Formula, Space group, System, Method, Remark, Result
V-Ir compound VIr3, Pm-3m, -, HSE, -, formation energy -0.60 eV/atom
RbBrCl2, R-3m, -, HSE, -, theoretical band gap 3.77 eV
titanium gallium germanide (Ti2GaGe), P63/mmc, -, r²SCAN, -, formation energy -0.35 eV/atom
Pt-Co compound PtCo3, Pm-3m, -, PBEsol+DMFT, -, largest lasting moment of a d shell in the paramagnet 0.900 μB; largest instantaneous moment of a d shell 1.669 μB; mass enhancement of the quasiparticles 2.356
indium gallium aluminum antimonide (In2GaAlSb4), Cm, -, LAK, -, theoretical band gap 0.46 eV
CrHfCN, Pmma, 2 + 2 superlattice, r2SCAN+rVV10, -, formation energy -0.95 eV/atom
Ir-Fe-Co-Ni compound IrFe2Co2Ni, P21, periodic 2/2 multilayer, GGA-PBEsol, -, density 11.82 g/cm³; mean distance to the nearest neighbour 2.484 Å; lattice constant a 4.362 Å; lattice constant b 7.530 Å; lattice constant c 8.353 Å; β of the conventional cell 100.3 °
lutetium oxide bromide (LuOBr), -, two-dimensional structure, r2SCAN+D4, -, electron affinity 3.20 eV
Si2Ge2N4SO, Cm, periodic 2/2 multilayer, GGA-PBEsol, -, volume 13.4 Å³/atom
NbIrSi, F-43m, -, DFT-LDA, -, bulk modulus 226 GPa
Hf-Nb-Cr compound HfNbCr4, F-43m, -, HSE, -, formation energy 0.66 eV/atom
Cu3Au-type PtNi3, -, -, HSE, doubtful: it includes the strain energy of another functional's geometry, formation energy -0.19 eV/atom